According to r²SCAN, an interstitial Br atom (Br_i) in Co9Si4B2 in #121 has a relaxation volume of one Br interstitial of 21.8 Å^3 and a ΔM_tot of the cell on adding one Br atom of 3.62 μB. At the evGW0 level, cubic BaSnO3 shows a calculated band gap E_g of 3.18 eV. Experimentally, it has a band gap of 3.1 eV (perovskite). At the r²SCAN level, Sc3BeSi3 in #44 shows a magnetic moment per atom of 0.00 μB per atom. According to r²SCAN, a neutral N vacancy defect (VN) in Y4Ge2N in #139 (N-rich) has an E_f of 3.75 eV. At the r2SCAN+rVV10 level, Sr3Ge2O7 in P21/c shows a magnetic moment per atom of 0.00 μB per atom. At the r²SCAN level, NbMoN2 in Pmmn shows a bulk modulus of 347 GPa. At the r²SCAN level, Se at infinite dilution in C54-TiSi2 shows a solution energy of Se on the Si site of 0.12 eV, an E_sol(Se_Si) at the solubility limit of 1.35 eV, a misfit volume of substitutional selenium on the silicon sublattice of 3.2 Å^3 and a binding energy E_bind of the Se–vacancy pair (Se on the Si sublattice) of 0.75 eV. At the r²SCAN level, CrRu3 in #194 shows a G of 147 GPa and a Young modulus of 366 GPa. According to r²SCAN, YNiAg in Cmcm has an E_f of -0.27 eV/atom. According to r²SCAN, TaNbTc2 in Fm-3m has a calculated density of 12.20 g/cc, an energy relative to competing phases of 1 meV per atom, an atomization energy per atom of 7.23 eV/atom and a DOS(E_F) of 0.28 per eV per atom. At the r2SCAN (on a learned potential's structures, which DFT didn't relax again where its forces were small, with any size correction from that potential's own relaxations) level, LaDyO3 in Pnma shows an E_m(V_O) along the lowest-barrier path of 0.51 eV. At the r2SCAN+U level, NiP4O11 in #2 shows a calculated density of 3.04 g/cc and an energy relative to competing phases of 6 meV per atom. According to r²SCAN, β-MoB in #63 has a ρ(300 K) for 8 nm × 8 nm wire from r2SCAN of 17.8 μΩ cm. At the r2SCAN+rVV10 level, Ir2OsTe8 in #2 shows a magnetic moment per atom of 0.00 μB per atom. At the PBEsol level, Zr4CoCu in P4/mcc (compare: mixture) shows a PBEsol equilibrium volume of 18.03 Å3/atom, an E_f (PBEsol) of -0.218 eV/atom and a largest magnetic moment on any atom in GGA-PBEsol of 0.00 μB. At the r²SCAN level, Nd(OH)2Cl in #11 shows a G of 31 GPa and a Young modulus of 79 GPa.